Calculated properties

When trigonal ScTaSe2Te2 (#156) is calculated with rev-vdW-DF2 (remark: doubtful: the k-mesh, or the interpolation on it, may be too coarse), the DOS near EF (about ±0.2 eV) is 0.650 states/eV per atom.
We ran WC on cubic TiH2 (remark: doubtful: the average over energy may be far from the value at the Fermi level itself, and can even change the other way) and found that its DOS near EF (about ±0.2 eV) is 0.566 states/eV per atom.
When Al is calculated with DFT (LDA), the DOS near EF (about ±0.2 eV) is 0.379 states/eV per atom, the average Fermi velocity is 14.96 10⁵ m/s, the Voigt–Reuss–Hill shear modulus is 35.19 GPa, the VRH Young's modulus is 92.74 GPa, the stiffness matrix element C11 is 125.3 GPa and the stiffness matrix element C12 is 64.55 GPa. Measurements on it find a shear modulus of 26 GPa (bulk), a Young's modulus of 70.3 GPa (293 K), a C11 of 106.8 GPa (fcc, single crystal) and a C12 of 62 GPa (fcc, single crystal, 298 K).
We ran DFT-PBEsol on hcp Cd and found that its DOS near EF (about ±0.2 eV) is 0.222 states/eV per atom and its average Fermi velocity is 13.65 10⁵ m/s.
We ran DFT-PBE on cubic Ag2Te (#216) (pressurized to 0.5 GPa) (remark: doubtful: the average over energy may be far from the value at the Fermi level itself, and can even change the other way) and found that its DOS near EF (about ±0.2 eV) is 0.112 states/eV per atom.
When hexagonal ZrCrN2 (#187) is calculated with WC (remark: not the ground state), the DOS near EF (about ±0.2 eV) is 0.461 states/eV per atom, the average Fermi velocity is 4.070 10⁵ m/s, the spin polarisation of the electronic states near the Fermi level is 23.75 % and the largest atomic spin magnetic moment is 2.834 Bohr magnetons.
We ran DFT-PBE on cubic ScZr2Al (#225) and found that its DOS near EF (about ±0.2 eV) is 0.989 states/eV per atom and its average Fermi velocity is 2.510 10⁵ m/s.
When tetragonal IrPtAl2 (#123) (+2% biaxial strain parallel to (001)) is calculated with WC, the DOS near EF (about ±0.2 eV) is 0.276 states/eV per atom and the average Fermi velocity is 7.445 10⁵ m/s.
When orthorhombic Ag4Cu3In3 (#38) (pressurized to 10 GPa) is calculated with rev-vdW-DF2, the DOS near EF (about ±0.2 eV) is 0.272 states/eV per atom.
We ran TPSS on cubic ordered Hf0.5Zr0.5W2 (#216) and found that its DOS near EF (about ±0.2 eV) is 0.425 states/eV per atom.
We ran GFN1-xTB (tight binding) on BP (P-6m2) and found that its DOS near EF (about ±0.2 eV) is 0.420 states/eV per atom, its average Fermi velocity is 10.33 10⁵ m/s and its energy difference ΔE with respect to the wurtzite phase is 1141 meV/atom.
We ran DFT-r2SCAN on monoclinic NbSb2 (#12) (-3.6% biaxial strain parallel to (010)) and found that its DOS near EF (about ±0.2 eV) is 0.172 states/eV per atom, its strain energy per atom is 44.94 meV/atom and its average in-plane stress (tensile positive) is -8.976 GPa.